Computed values

MgSO4·H2O (C2/c); r2SCAN; shear modulus: 33 GPa; Young's modulus: 83 GPa
CeLi2N2 (P-3m1); r2SCAN; shear modulus: 68 GPa; Young's modulus: 171 GPa